Within r2SCAN+rVV10, orthorhombic Y3Si3F2 [Cmcm] is found to have a transport spin polarization (negative if minority spins dominate) of 0.0 %, a √⟨v_F²⟩ of 3.62 10⁵ m/s, a lowest intraband plasma frequency over all polarization directions of 0.46 eV, a bulk resistivity times mean free path, ρ_0λ of 29.8 10⁻¹⁶ Ω m², a minimum ρλ over the transport axes of 14.0 10⁻¹⁶ Ω m² and a ρ_0λ along the worst transport axis of 785.0 10⁻¹⁶ Ω m².
Within r²SCAN, SrAcPt2P2 [P21] is found to have a transport spin polarization (negative if minority spins dominate) of 0.0 %, a lowest intraband plasma frequency over all polarization directions of 2.07 eV, a maximum directional plasma frequency ω_p,max of 2.68 eV, a bulk resistivity times mean free path, ρ_0λ of 27.0 10⁻¹⁶ Ω m², a minimum ρλ over the transport axes of 23.4 10⁻¹⁶ Ω m² and a ρ_0λ along the worst transport axis of 36.1 10⁻¹⁶ Ω m².
Within r²SCAN, tetragonal Cs2Au2Cl5 [I-42m] is found to have a transport spin polarization (negative if minority spins dominate) of 0.0 %, a lowest intraband plasma frequency over all polarization directions of 0.05 eV, a maximum plasma frequency (r2SCAN) of 4.14 eV, a bulk resistivity times mean free path, ρ_0λ of 64.3 10⁻¹⁶ Ω m², a minimum ρλ over the transport axes of 21.4 10⁻¹⁶ Ω m² and a √⟨v_F²⟩ of 7.49 10⁵ m/s.
UAl3C3 [P63/mmc] was studied in r²SCAN, where its transport spin polarization (negative if minority spins dominate) equals -29 %, its lowest intraband plasma frequency over all polarization directions equals 0.83 eV, its maximum directional plasma frequency ω_p,max equals 2.85 eV, its bulk resistivity times mean free path, ρ_0λ equals 35.1 10⁻¹⁶ Ω m², its minimum ρλ over the transport axes equals 24.3 10⁻¹⁶ Ω m² and its ρ_0λ along the worst transport axis equals 298.7 10⁻¹⁶ Ω m².
hexagonal LiSr2Sn3 [P6/mmm] was studied in r2SCAN+rVV10, where its transport spin polarization (negative if minority spins dominate) equals 0.0 %, its √⟨v_F²⟩ equals 5.18 10⁵ m/s, its lowest intraband plasma frequency over all polarization directions equals 1.82 eV, its bulk resistivity times mean free path, ρ_0λ equals 39.7 10⁻¹⁶ Ω m², its minimum ρλ over the transport axes equals 20.4 10⁻¹⁶ Ω m² and its ρ_0λ along the worst transport axis equals 75.6 10⁻¹⁶ Ω m².
Within r²SCAN, orthorhombic La3RuN [Pnma] is found to have a transport spin polarization (negative if minority spins dominate) of 0.0 %, a lowest intraband plasma frequency over all polarization directions of 1.83 eV, a maximum directional plasma frequency ω_p,max of 2.64 eV, a bulk resistivity times mean free path, ρ_0λ of 29.8 10⁻¹⁶ Ω m², a minimum ρλ over the transport axes of 23.8 10⁻¹⁶ Ω m² and a ρ_0λ along the worst transport axis of 46.7 10⁻¹⁶ Ω m².
Within r2SCAN+rVV10, monoclinic TlMo2TcTe3 [P21/m] is found to have a transport spin polarization (negative if minority spins dominate) of 0.0 %, a √⟨v_F²⟩ of 2.52 10⁵ m/s, a lowest intraband plasma frequency over all polarization directions of 0.92 eV, a bulk resistivity times mean free path, ρ_0λ of 39.6 10⁻¹⁶ Ω m², a minimum ρλ over the transport axes of 19.7 10⁻¹⁶ Ω m² and a ρ_0λ along the worst transport axis of 94.5 10⁻¹⁶ Ω m².
TaPt3 [Pmmn] was studied in r²SCAN, where its transport spin polarization (negative if minority spins dominate) equals 0.0 %, its lowest intraband plasma frequency over all polarization directions equals 2.73 eV, its maximum directional plasma frequency ω_p,max equals 4.32 eV, its bulk resistivity times mean free path, ρ_0λ equals 16.0 10⁻¹⁶ Ω m², its minimum ρλ over the transport axes equals 12.8 10⁻¹⁶ Ω m² and its ρ_0λ along the worst transport axis equals 29.5 10⁻¹⁶ Ω m².
Within r2SCAN+rVV10, Lu2CdIn4Sn [I4/mmm] is found to have a transport spin polarization (negative if minority spins dominate) of 0.0 %.
La2H5 [I41/amd] was studied in r2SCAN+rVV10, where its transport spin polarization (negative if minority spins dominate) equals 0.0 %, its √⟨v_F²⟩ equals 4.08 10⁵ m/s, its lowest intraband plasma frequency over all polarization directions equals 1.88 eV, its bulk resistivity times mean free path, ρ_0λ equals 38.9 10⁻¹⁶ Ω m², its minimum ρλ over the transport axes equals 27.3 10⁻¹⁶ Ω m² and its ρ_0λ along the worst transport axis equals 49.5 10⁻¹⁶ Ω m².
Within r²SCAN, 1T-TaS2 [P-3m1] is found to have a transport spin polarization (negative if minority spins dominate) of 0.0 %, a lowest intraband plasma frequency over all polarization directions of 2.09 eV, a maximum directional plasma frequency ω_p,max of 5.70 eV, a bulk resistivity times mean free path, ρ_0λ of 13.4 10⁻¹⁶ Ω m², a minimum ρλ over the transport axes of 9.7 10⁻¹⁶ Ω m² and a ρ_0λ along the worst transport axis of 57.2 10⁻¹⁶ Ω m².
orthorhombic YPt2Si [Pnma] was studied in PBE, where its transport spin polarization (negative if minority spins dominate) equals 0.0 %.
orthorhombic Y3Tc2Ge3 [Cmcm] was studied in PBEsol, where its transport spin polarization (negative if minority spins dominate) equals 0.0 %.
LaZnPb [P63/mmc] was studied in r²SCAN, where its transport spin polarization (negative if minority spins dominate) equals 0.0 %, its lowest intraband plasma frequency over all polarization directions equals 0.83 eV, its maximum directional plasma frequency ω_p,max equals 1.13 eV, its bulk resistivity times mean free path, ρ_0λ equals 173.5 10⁻¹⁶ Ω m², its minimum ρλ over the transport axes equals 153.9 10⁻¹⁶ Ω m² and its ρ_0λ along the worst transport axis equals 232.7 10⁻¹⁶ Ω m².
L12 YPd3 [Pm-3m] was studied in r²SCAN, where its transport spin polarization (negative if minority spins dominate) equals 0.0 %, its lowest intraband plasma frequency over all polarization directions equals 4.70 eV, its maximum directional plasma frequency ω_p,max equals 4.70 eV, its bulk resistivity times mean free path, ρ_0λ equals 16.6 10⁻¹⁶ Ω m², its minimum ρλ over the transport axes equals 16.6 10⁻¹⁶ Ω m² and its ρ_0λ along the worst transport axis equals 16.6 10⁻¹⁶ Ω m².
Within r2SCAN+rVV10, hexagonal Lu4PbC2Sb [P63/mmc] is found to have a transport spin polarization (negative if minority spins dominate) of 0.0 %, a √⟨v_F²⟩ of 8.47 10⁵ m/s, a lowest intraband plasma frequency over all polarization directions of 0.25 eV, a bulk resistivity times mean free path, ρ_0λ of 23.5 10⁻¹⁶ Ω m², a minimum ρλ over the transport axes of 15.7 10⁻¹⁶ Ω m² and a maximum directional plasma frequency ω_p,max of 5.50 eV.